We ran LDA on an antiparallel bilayer of MoSe2 in AbA CbC stacking (sites lettered from the bottom, anions in capitals) (remark: not checked against measurements) and found that its calculated band-gap energy is 1.24 eV.